Calculations on the band of the Si-Si stretch of Si bonded to three Cl and Si (mixed with the symmetric Si-Cl stretch of Cl bonded to Si; one mode per cell) at the reacting site after the step SiHCl3(g) → SiCl3* + H* (at the two atoms of one dimer (bare Si and bare Si)) on clean Si(001)-2×1 (2.4 nm² cell) with DFT-PBEsol (remark: not checked against measurements; the product may have lower forms) yield a per-cell infrared absorption intensity for light polarized normal to the surface of 12 km/mol.